| Compound | Space group | Method | Remark | Result |
|---|---|---|---|---|
| FrLi2As | Pmmn | HSE06 hybrid DFT | - | theoretical E_g 0.9 eV |
| B1 neptunium monoantimonide | - | PBEsol+SOC | - | net magnetic moment μ 1.7 Bohr magnetons per atom |
| Ba3Ag3Al2CdGe6 | F222 | DFT (PBEsol) | doubtful: it relaxed to a cell whose proportions differ from the given one's by over 8% | volume 22 Å3/atom |
| Li5RuO4 | C2/m | DFT (PBEsol) | - | largest on-site spin moment 2.134 μ_B |